Crystal & System & Theory & Spin population summed over all Mg atoms [electrons] & Spin population summed over all O atoms [electrons] & Spin population summed over all Sc atoms [electrons] \\
\hline
periclase (magnesia) & nearest-neighbor Sc_Mg–v_Mg pair, charge +2, spin 3/2, about C2v symmetry & DD-PBE0 on HSE06 geometries & -0.05 & 3.06 & 0.00 \\